Computed values

crystal	space group	theory	calculated smallest direct gap [eV]
SnSi3	P-4m2	GW (G0W0@LDA)	0.818